Simulation summary

compound; symmetry; method; (1/ρ)(dρ/dT) at 300 K [% per K]; electrical resistivity at 77 K [μΩ cm]; resistivity of a 8 nm nanowire along the most favorable of the three axes at 300 K [μΩ cm]; 300 K current-weighted mean free path of conduction electrons [nm]; Drude lifetime τD at T = 300 K [fs]; Wiedemann–Franz electronic thermal conductivity at 300 K [W/m-K]
D022 hafnium trialuminide; I4/mmm, #139; PBEsol + spin-orbit coupling; 0.39; 1.1; 29; 16; 21; 73
tetragonal GaGeHf4; I422, #97; r2SCAN meta-GGA; 0.35; 5.5; 28; 5.5; 12; 23
HoCd3; Cmcm; r2SCAN meta-GGA; 0.34; 4.0; 26; 9.3; 12; 40
BaPdPtSb2; I4/mmm; r2SCAN meta-GGA; 0.35; 7.4; 45; 8.1; 9.6; 20
TiAl3-type Pd3Ta; -; r2SCAN meta-GGA; 0.36; 1.6; 22; 16; 24; 74
orthorhombic AuInPdPt; Pmmm, #47; PBEsol + spin-orbit coupling; 0.35; 2.3; 36; 24; 34; 63
orthorhombic MoPt2; Immm, #71; PBEsol + spin-orbit coupling; 0.36; 2.6; 14; 6.2; 9.3; 44
hexagonal CuInPr; P-62m, #189; r2SCAN meta-GGA; 0.34; 14; 53; 4.0; 8.8; 11
orthorhombic AlGaTiZn; Pmmm, #47; r2SCAN meta-GGA; 0.40; 0.68; 25; 21; 25; 100
YNi4B; P6/mmm; r2SCAN meta-GGA; 0.38; 2.6; 15; 9.5; 20; 40
cubic C8TaTi7; Fm-3m, #225; PBEsol + spin-orbit coupling; 0.54; 0.67; 25; 13; 19; 52
Hf2N; P-3m1; PBEsol + spin-orbit coupling; 0.39; 6.3; 47; 2.8; 6.6; 17